Calculated properties

1. sapphire (Al₂O₃), C at the O position neighboring F at the O position, lowest-energy structure taken separately for each charge: r²SCAN (remark: the spin is unsure; not checked against measurements) relaxation volume of the defect with charge +1, electron chemical potential at the VBM 7.0 Å³, relaxation volume of the defect with charge +1, electron chemical potential at the CBM 15.0 Å³
2. wurtzite AlN [P63mc], O on N's site next to Ti on Al's site, in its lowest form at each charge: DD-r²SCAN (remark: not checked against measurements) relaxation volume of the defect with charge +1, electron chemical potential at the VBM 3.5 Å³, relaxation volume of the defect with charge +1, electron chemical potential at the CBM 10.5 Å³, strain derivative of the defect formation energy, dE_f/dε, for biaxial tension in the (001) plane, q = +1, E_F at the VBM -45 meV/%, strain derivative of the defect formation energy for uniaxial stress along [100] (tensile strain positive), charge state +1, E_F at the VBM, minimum over defect orientations -20 meV/%, strain coefficient of the formation energy (tension positive) for uniaxial loading along [100] with free lateral relaxation, most positive over orientations, charge +1, Fermi level at E_V -8 meV/%
3. argutite (GeO₂), Ga at the Ge position neighboring Si at the Ge position, lowest-energy structure taken separately for each charge: HSEsol (remark: not checked against measurements) relaxation volume of the defect with charge +1, electron chemical potential at the VBM 0.5 Å³, relaxation volume of the defect with charge +1, electron chemical potential at the CBM 8.8 Å³
4. monoclinic ZrO₂, F at the O position neighboring Ga at the Zr position, lowest-energy structure taken separately for each charge: DD-r²SCAN (remark: not checked against measurements) Ω_rel at q = 0 -1.0 Å³, formation energy sensitivity to equibiaxial tensile strain in the (001) plane for the defect with charge 0, ∂E_form/∂ε 103 meV/%, slope of defect formation energy vs. axial tensile strain, uniaxial stress in the [100] direction, q = 0 3 meV/%
5. GaN, Ge at the Ga position neighboring a native N interstitial, lowest-energy structure taken separately for each charge: DD-r²SCAN (remark: not checked against measurements) relaxation volume of the defect with charge +1, electron chemical potential at the VBM 11.2 Å³, relaxation volume of the defect with charge +1, electron chemical potential at the CBM 17.2 Å³, strain derivative of the defect formation energy, dE_f/dε, for biaxial tension in the (001) plane, q = +1, E_F at the VBM -234 meV/%, strain derivative of the defect formation energy for uniaxial stress along [100] (tensile strain positive), charge state +1, E_F at the VBM, minimum over defect orientations -131 meV/%, strain coefficient of the formation energy (tension positive) for uniaxial loading along [100] with free lateral relaxation, most positive over orientations, charge +1, Fermi level at E_V -19 meV/%
6. monoclinic HfO₂ [P2₁/c], W at the Hf position neighboring Y at the Hf position, lowest-energy structure taken separately for each charge: r²SCAN (remark: not checked against measurements) Ω_rel at q = 0 2.6 Å³
7. 4H-SiC, Sc at the Si position neighboring a native C interstitial, lowest-energy structure taken separately for each charge: HSE06 (remark: not checked against measurements) relaxation volume of the defect with charge -1, electron chemical potential at the VBM 19.5 Å³, relaxation volume of the defect with charge -1, electron chemical potential at the CBM 19.1 Å³, strain derivative of the defect formation energy, dE_f/dε, for biaxial tension in the (001) plane, q = -1, E_F at the VBM -630 meV/%, strain derivative of the defect formation energy for uniaxial stress along [100] (tensile strain positive), charge state -1, E_F at the VBM, minimum over defect orientations -296 meV/%, strain coefficient of the formation energy (tension positive) for uniaxial loading along [100] with free lateral relaxation, most positive over orientations, charge -1, Fermi level at E_V -156 meV/%